First-principles data

Q: What does rev-vdW-DF2//r2SCAN+rVV10 give for the reaction H* + H* → H2(g) (recombinative desorption) at neighbouring atoms of two dimers in one row (Ge-H and Ge-H) on otherwise clean Si(001)-2×1, with its top two layers of Ge (2.36 nm² surface cell) (remark: not checked against measurements; the reference surface relaxed to a lower form)?
A: The reaction energy to the separated products is 0.58 eV, the ΔE_rxn (adsorbed products, before desorption) is 0.51 eV and the energy needed to release the adsorbed product into the gas phase is 0.07 eV.

Q: What does rev-vdW-DF2 give for the dissociation of adsorbed HCN into adsorbed CN and H on Ru(0001) (remark: not checked against measurements)?
A: The reaction energy at infinite separation of the adsorbed species is -0.10 eV.

Task: estimate the PBE0-D3(BJ) result for gaseous Ta(NMe2).
Answer: μ 1.47 D, E(HOMO) -4.73 eV, computed HOMO/LUMO gap, ΔEH-L 3.12 eV, zero point energy 213.1 kJ mol⁻¹, standard absolute molar entropy, 298 K 334 J/(mol K) and wavenumber of the strongest IR-active mode in the harmonic approximation 3000 cm^-1

Task: estimate the r2SCAN ΔSCF on HSE06 geometries result for an N atom (bonded to 3 Ga at 1.86 to 1.87 Å; 5.6 Å from the defect's centre; 0.8 Å into the Al0.25Ga0.75N from the interface at the N face (000-1) of Al0.25Ga0.75N) at an N vacancy (charge -1; 1.4 Å into the amorphous Si3N4 from the interface at the N face (000-1) of Al0.25Ga0.75N) in a stack of Si3N4/Al0.25Ga0.75N system (polar Al0.25Ga0.75N orientations) (remark: atoms' shifts narrowly missed their lab check; one small model of the interface; not converged with the cell's size).
Answer: N 1s core-level shift relative to the mean binding energy inside defect-free Al0.25Ga0.75N -1.11 eV

Q: What does LAK on r2SCAN geometries give for an O atom (bonded to 3 Ga; 2.78 Å from the defect) at an O vacancy holding one H (charge +1; as H on metal; the missing O was bonded to 3 Ga; nearest metals Ga at 1.8 Å, Ga at 2.0 Å, Ga at 2.3 Å, Ga at 3.1 Å and Ga at 3.2 Å) in Ga2O3 in the amorphous state (remark: such values missed their lab check; a learned potential made the glass)?
A: The ¹⁷O C_Q is 4.94 MHz.

Task: estimate the HSE06 result for an interstitial iron atom (Fe_i) in indium gallium zinc oxide (space group P2/m) (no cation disorder, lowest-energy geometry found on the diffusion pathway) (remark: a rival form or path lies close; the supercell may bias an open shell's anisotropy; not checked against measurements).
Answer: lowest principal value of the elastic dipole tensor for q = +2, EF = E_VBM (positive = expansive) 10.8 eV, elastic dipole tensor, middle principal component, q = +2, EF at VBM, positive if the defect expands the lattice 14.6 eV and largest elastic dipole eigenvalue at charge +2, Fermi energy at the valence-band maximum (positive if the lattice expands) 33.5 eV

Q: What does HSE06 give for the H-adatom defect on free-standing monolayer PdSe2 in the pentagonal phase (remark: such sites, shapes and spins missed their lab check)?
A: The net magnetic moment from spin at q = +1 is 0.0 μB, the H–Se bond length to the nearest neighbor (q = +1) is 1.48 Å, the height of the H atom above the outermost atomic plane (q = +1) is 1.07 Å, the Bader charge of H for the defect in charge state +1 is -0.02 e, the net magnetic moment from spin at q = 0 is 1 μB and the H–Se bond length to the nearest neighbor (q = 0) is 1.48 Å.

Q: What does HSE06 give for an interstitial fluorine atom paired with carbon replacing oxygen (F_i–C_O) in α-quartz silicon(IV) oxide (space group P3221) (charge 0, spin 1/2, about C1 symmetry, nucleus: O with 2 Si at 1.61 Å, 2.86 Å from the atom with the most spin)?
A: The oxygen-17 hyperfine interaction tensor eigenvalue closest to zero is 0.01 MHz, the intermediate-magnitude principal value of the ¹⁷O hyperfine tensor is -0.08 MHz, the ¹⁷O A-tensor eigenvalue of largest magnitude is -9.82 MHz and the core contribution to the ¹⁷O Fermi contact term is 2.42 MHz.

Task: estimate the HSE06-D3(BJ)//r2SCAN+rVV10 result for the reaction [C2H3O2]* + MoO2Cl2 → Cl* + [C2H3O2]MoO2Cl* at a full inhibitor layer of acetic acid (bound by AcOH + OH* → C2H3O2* + H2O; 3.9 per nm²), less one molecule per cell, on amorphous Ta2O5 surface with an OH density of 4.7 nm⁻² (1.27 nm² supercell) (remark: not checked against measurements; in the adsorbed product the ligand only bridges to the surface; one patch of a glass that a learned potential made; the slab has a lower form).
Answer: reaction energy from the separated reactants to the adsorbed products -1.30 eV

Task: estimate the r2SCAN result for an In atom (bonded to 5 O; 2.44 Å from the defect) at interstitial H (charge -1; as a hydroxyl; nearest metals In at 2.4 Å, In at 2.4 Å, In at 2.5 Å, In at 2.9 Å and Ga at 3.0 Å) in amorphous In-Ga-Zn oxide (In:Ga:Zn = 4:1:1) (remark: not checked against measurements; a learned potential made the glass; metals trap two of the electrons, and in HSE06 such forms are almost never as stable as charge +1; includes a lasting rearrangement of the glass; without the cell's charged background, about 0.2 eV higher per unit of positive charge; with the core hole its sign may differ).
Answer: In 1s binding energy shift in the initial-state approximation, relative to the In mean in the pristine film 0.46 eV and In 1s binding energy shift without final-state effects, relative to the same atom in the absence of the defect -0.07 eV

Q: What does r2SCAN ΔSCF on r2SCAN+rVV10 geometries give for a C atom (in C3H9Si; bonded to 3 H and Si; one of 3 alike) of reacted SiMe3Cl (split into C3H9Si (on O) and Cl (on Zr)) on clean m-ZrO2(-111) (coverage 0.75 × 10¹⁴ cm⁻²) (remark: its lab check passed, but had no case like this; other products may be lower)?
A: The C 1s XPS binding energy referred to the vacuum level of the surface before adsorption and calibrated to a single measured peak is 289.38 eV.

Task: estimate the HSE06 result for oxygen replacing nitrogen paired with germanium replacing silicon (O_N–Ge_Si) in beta-trisilicon tetranitride (charge 0, spin 1/2, on the N site with 3 Si at a mean 1.73 Å, about Cs symmetry, nucleus: N with 2 Si at 1.72 Å and 1 Ge at 1.86 Å, 1.86 Å from the atom with the most spin, mean of 2 alike) (remark: this charge is never the stable one).
Answer: atomic p spin population ρp (PAW sphere) 0.052 electrons

Q: What does LAK on r2SCAN geometries give for an In atom (neighbours O at 2.11, 2.12, 2.15 and 2.19 Å; H at 1.80 Å; nearest metal Zn at 3.00 Å; 1.8 Å from the defect) at interstitial H (charge -1; as H on metal; nearest metals In at 1.8 Å, Zn at 2.0 Å, In at 2.8 Å, Ga at 2.9 Å and Zn at 3.2 Å) in amorphous InGaZnO_x (In/Ga/Zn molar ratio 1/3/2) (remark: such values missed their lab check, which had only other elements; a learned potential made the glass; usually not the lowest form at this charge)?
A: The ¹¹⁵In NQCC (C_Q) is -79 MHz and the quadrupolar asymmetry parameter ηQ is 0.80.

Q: What does PBEsol with a finer k-mesh on r2SCAN+rVV10 geometries give for a Pca2_1 Hf0.5Zr0.5O2(001) ferroelectric capacitor with Si-terminated CoSi2(001) electrodes under short-circuit boundary conditions (8 cation planes thick, ordered alloy, fluorite-type CoSi2 strained to fit the film, abrupt single-domain model, polarization counted from cubic fluorite, with 1 O removed for each outermost cation at its top interface, polarized toward the top interface) (remark: the same calculation in HSE06 missed its lab check; the electrode is strained by up to 5.1%)?
A: The n-type Schottky barrier with polarisation pointing away from the interface is 1.08 eV, the n-type SBH (polarization into the interface) is 0.40 eV, the hole injection barrier at the electrode from which the polarization points away is 2.91 eV and the Φp (P pointing toward the interface) is 3.60 eV.

Q: What does HSE06-D3(BJ)//r2SCAN+rVV10 give for the reaction PH3(g) → PH2* + H* (dissociative adsorption) at two neighbouring rebonded atoms at a step's foot (bare Si and bare Si) on clean Si(001)-2×1 with rebonded SB steps (4.73 nm² cell) (remark: r2SCAN+rVV10 missed its lab check on barriers; other bonds change too; the steps were kept buckled, though a level form with spins is lower in some methods)?
A: The transition-state energy relative to the adsorbed state is 0.26 eV and the apparent barrier referenced to separated reactants is -1.26 eV.

Q: What does optB88-vdW//rev-vdW-DF2 give for MoO(NH)* dissociation to MoON* and H* on the Mo/N termination of β-Mo2N(001) (remark: the same calculation in rev-vdW-DF2 missed its lab check)?
A: The activation barrier relative to the adsorbed reactant is 1.64 eV.